First-principles data

* rubidium hydrogen sulfate (#7): r2SCAN shifted to the HSE06 gap refractive index along the c axis at 589 nm 1.51, refractive index at 589 nm normal to the bc plane 1.52, refractive index n_b at 589 nm 1.53 [measured: RbHSO4 (orthorhombic): refractive index = 1.473 (at 589 nm); RbHSO4 (rhombic): refractive index = 1.473 (single value listed)]
* Ca2RhSnGe (#12): r2SCAN meta-GGA ρ × λ (worst axis) 67.5 ×10⁻¹⁶ Ω m²
* Cs2CoPt2Se4 (#69): r2SCAN+rVV10 electric field gradient (EFG) V_zz at cesium nuclei -7.16 ×10²¹ V/m², Cs quadrupolar asymmetry parameter η_Q 0.08, absolute value of the nuclear quadrupole coupling constant of cesium 0.594 MHz, highest NQR transition frequency for Cs 0.127 MHz, electric field gradient (EFG) V_zz at cobalt nuclei 11.2 ×10²¹ V/m², Co quadrupolar asymmetry parameter η_Q 0.30
* Pd4Cu3Sb2 (#12): r2SCAN meta-GGA N_4d(E_F) of Pd in states/(eV·Pd atom) 0.31, N_3d(E_F) of Cu in states/(eV·Cu atom) 0.13, N_5s(E_F) of Sb in states/(eV·Sb atom) 0.098, N_5p(E_F) of Sb in states/(eV·Sb atom) 0.54
* BaIr12B6 (#166): r2SCAN meta-GGA electronic density of states N(E_F) with SO coupling 0.65 per eV per atom
* UO2Br (Cmcm): r2SCAN+rVV10 elastic tensor component C44 17.2 GPa, elastic tensor component C55 21.4 GPa, elastic tensor component C66 11.7 GPa
* Fe2CoAl8 (#12): r2SCAN meta-GGA N_3d(E_F) of Fe in states/(eV·Fe atom) 0.68, N_3d(E_F) of Co in states/(eV·Co atom) 0.55, N_3p(E_F) of Al in states/(eV·Al atom) 0.16
* Ni3Pd2Pt3 (Pmmm): r2SCAN meta-GGA electronic density of states N(E_F) with SO coupling 1.23 per eV per atom
* Pd4AgBi (#12): r2SCAN meta-GGA Im ε_inter at ħω = 3 eV 11, Im ε_inter at ħω = 5 eV 6.4
* Ba6N3HCl2 (#164): HSE06 hybrid DFT calculated minimum direct energy gap 1.95 eV, calculated band gap in the presence of spin-orbit coupling 1.91 eV
* BaAgS5 (C2/c): r2SCAN+rVV10 ρ_calc 3.98 g cm⁻³
* Sr2Au3GaSn4 (P-4m2): r2SCAN meta-GGA mean Sr Bader volume 20.4 Å3, mean Au Bader volume 29.0 Å3, mean Ga Bader volume 21.3 Å3, mean Sn Bader volume 25.5 Å3
* Tl3AgBe2F8 (#164): r2SCAN meta-GGA mean net atomic charge of Tl from Bader analysis 0.89 e, mean net atomic charge of Ag from Bader analysis 0.79 e, mean net atomic charge of Be from Bader analysis 1.78 e, mean net atomic charge of F from Bader analysis -0.88 e
* Cs2CeAcS4 (#10): r2SCAN+rVV10 shifted to the HSE06 gap photon energy at which the direct absorption coefficient reaches 1 μm⁻¹ 3.24 eV, calculated E_onset − E_g 0.18 eV, photon energy at which the direct absorption coefficient reaches 10 μm⁻¹ 5.29 eV, 589 nm absorption coefficient due to k-conserving transitions 0.00 per μm, η_max of an ideal 0.5 μm thick solar cell (direct transitions only) 1.7 %
* M-holmium tantalate: r2SCAN meta-GGA mean Ho Bader volume 12.3 Å3, mean Ta Bader volume 9.5 Å3, mean O Bader volume 12.7 Å3
* La7S (#63): r2SCAN meta-GGA magnetic moment 0.01 μB/atom
* RbCo(SeO4)2 (#2): r2SCAN+U formation energy per atom -1.10 eV/atom
* sulvanite Cu3VS4 (#215): r2SCAN meta-GGA electric field gradient (EFG) V_zz at copper nuclei -1.76 ×10²¹ V/m², Cu quadrupolar asymmetry parameter η_Q 0.00, absolute value of the nuclear quadrupole coupling constant of copper 9.35 MHz, highest NQR transition frequency for Cu 4.67 MHz, electric field gradient (EFG) V_zz at vanadium nuclei 0.00 ×10²¹ V/m², electric field gradient (EFG) V_zz at sulfur nuclei -2.25 ×10²¹ V/m²
* Sc4GaSiO (#63): r2SCAN meta-GGA elastic tensor component C11 208 GPa, elastic tensor component C12 54.8 GPa, elastic tensor component C13 55.0 GPa, elastic tensor component C22 158 GPa, elastic tensor component C23 55.1 GPa, elastic tensor component C33 207 GPa
* BaAu4SnSb2 (#123): r2SCAN+rVV10 reflectance at 450 nm 60 %, reflectance at 550 nm 60 %, reflectance at 633 nm 60 %, reflectance at 650 nm 59 %
* ordered Ta0.5Nb0.5W0.5Mo0.5 (#216): r2SCAN meta-GGA formation energy per atom -0.11 eV/atom
* Mg2Mn3O8 (#186): r2SCAN+U formation energy per atom -2.25 eV/atom
* TbIrGe (Pnma): r2SCAN meta-GGA ρ × λ (worst axis) 34.5 ×10⁻¹⁶ Ω m²
* ilmenite-type MnGeO3 (R-3): r2SCAN+U first-neighbor distance r(Ge–O) 1.88 Å, first-neighbor distance r(Mn–O) 2.09 Å
* CrMnRuSn (#216): r2SCAN meta-GGA formation energy per atom -0.15 eV/atom
* Mn2MoGa (#123): r2SCAN meta-GGA manganese 3d occupation number per atom 5.6, occupied Mn 3d band centre relative to E_F -2.90 eV, molybdenum 4d occupation number per atom 5.4, occupied Mo 4d band centre relative to E_F -2.59 eV, gallium 4s occupation number per atom 1.2, occupied Ga 4s band centre relative to E_F -7.25 eV
* ordered CaGa0.5Al1.5 (#25): r2SCAN meta-GGA formation energy per atom -0.36 eV/atom
* Ba3Au2Al7 (#166): r2SCAN meta-GGA barium 5p occupation number per atom 5.9, occupied Ba 5p band centre relative to E_F -13.45 eV, gold 5d occupation number per atom 9.6, occupied Au 5d band centre relative to E_F -5.27 eV, aluminum 3p occupation number per atom 2.5, occupied Al 3p band centre relative to E_F -2.62 eV
* BaSn2Ge2 (#139): r2SCAN meta-GGA Im ε_inter at ħω = 0.5 eV 35, Im ε_inter at ħω = 0.75 eV 38, Im ε_inter at ħω = 1 eV 69, Im ε_inter at ħω = 1.25 eV 38, Im ε_inter at ħω = 1.5 eV 21, Im ε_inter at ħω = 2 eV 25
* MnAu4Zn3 (#123): r2SCAN meta-GGA formation energy per atom -0.25 eV/atom
* NbRhCuGa (#216): r2SCAN meta-GGA formation energy per atom -0.38 eV/atom
* HfTa3Co2 (#42): r2SCAN meta-GGA absorption cross section per unit volume of a small sphere in water from 400 to 700 nm 12 μm²/μm³, absorption cross section per unit volume of a small sphere in water from 700 to 1350 nm 3.7 μm²/μm³